formula	symmetry	case	functional	result
BO3PPb3	P6_3/mmc	-	r2SCAN+rVV10	bulk modulus 57 GPa
Fe2Ni3Pt3	Cmmm	-3% uniaxial strain along [010]	PBE	volume per atom 13.1 Å3/atom